Simulation summary

Formula & Symmetry & System & Theory & Result \\
\hline
Ag2GaVTe4 & I-4 & +3% uniaxial strain along [001], other dimensions held & LDA & mean NN distance 2.637 Å; minimum first-shell coordination distance d$_{min}$ of V 2.596 Å; longest V bond length in the first coordination shell 2.596 Å \\
TaNb$_2$P$_3$ & Fdd2 & - & BLYP & total-energy difference E − E(ordered Cc) 0.040 meV per atom \\